Simulation summary

Q: What does r2SCAN meta-GGA give for Fe3Co (P4/nmm)?
A: The heat of formation is -0.14 eV per atom.